Calculated properties

Q: What does ωB97M-V//r2SCAN+rVV10 give for the reaction MoO2Cl2 → MoO2Cl* + Cl* at a full inhibitor layer of trimethoxy(propyl)silane (bound by Si(nPr)(OMe)3 + H* → SiC5H13O2* + CH4O; 2.5 per nm²), less one molecule per cell, on amorphous HfO2 surface with an OH density of 6.7 nm⁻² (simulation cell cross-section 1.19 nm²) (remark: not checked against measurements; one patch of a glass that a learned potential made)?
A: The energy change of reaction from isolated reactants to adsorbed products is -1.55 eV.

Task: estimate the rev-vdW-DF2//r2SCAN+rVV10 result for the etch step *ZnF + HCl(g) → *ZnF-Cl + H (on 1 F) (HCl splitting its H-Cl bond) on fluorinated wurtzite ZnO(0001), with 5.6 bridging F per nm² (at a site with one O that starts bonded to Zn at 1.94, Zn at 2.01, Zn at 2.04 and Zn at 2.05 Å, 1.08 nm² cell) (remark: not checked against measurements; the polar slab has an unscreened field).
Answer: E(product) − E(separated reactants) -1.03 eV

Q: What does r2SCAN+rVV10//rev-vdW-DF2 give for the surface reaction MoO(N(CH3)2)(ads) → Mo(N(CH3)2)(ads) + O(ads) on Mo(111) (remark: this method puts whole depositions too far uphill)?
A: The reaction energy with each species adsorbed separately is 0.31 eV.

Task: estimate the r2SCAN+rVV10//rev-vdW-DF2 result for the reaction EtCpH* → (EtCp)* + H* on Ir(111) (EtCpH: 1-ethylcyclopentadiene) (remark: not checked against measurements).
Answer: reaction energy with each species adsorbed separately -0.49 eV

Q: What does RPBE//rev-vdW-DF2 give for surface decomposition of CHNH2* to CHNH* + H* on the Al termination of RuAl(100) (remark: not checked against measurements)?
A: The reaction energy with each species adsorbed separately is -0.76 eV.

Task: estimate the rev-vdW-DF2//r2SCAN+rVV10 result for the reaction Cl* + H* → HCl(g) (recombinative desorption) at the two atoms of one dimer (Si-Cl and Si-H) on otherwise clean Si0.75Ge0.25(001)-2×1, strained to the lattice of Si (−1.0%) (2.36 nm² cell) (remark: not checked against measurements; one random arrangement of the alloy).
Answer: reaction energy ΔEr to the isolated products 2.58 eV

Q: What does ωB97M-V//r2SCAN+rVV10 give for the reaction O-H* + MoCp2H2 → O-MoH(C5H5)2* + H2 (MoCp2H2 = bis(cyclopentadienyl)dihydridomolybdenum) on hydroxylated monoclinic ZrO2(-111), with 4.5 bridging OH per nm² (1.33 nm² cell) (remark: not checked against measurements)?
A: The energy change of reaction from isolated reactants to adsorbed products is -0.75 eV, the ΔE_rxn (separated reactants → separated products) is -0.56 eV and the energy required to desorb the gaseous product is 0.19 eV.

Q: What does rev-vdW-DF2//r2SCAN+rVV10 give for the reaction O-H* + HfCp2Cl2 → O-Hf(C5H5)Cl2* + CpH (HfCp2Cl2 = dichlorobis(cyclopentadienyl)hafnium) at a full inhibitor layer of acetic acid (bound by AcOH + OH* → C2H3O2* + H2O; 3.4 per nm²) on amorphous SiO2 surface with an OH density of 4.1 nm⁻² (simulation cell cross-section 1.45 nm²) (remark: not checked against measurements; one patch of a glass that a learned potential made; the slab has a lower form)?
A: The ΔE_rxn (separated reactants → separated products) is -0.14 eV.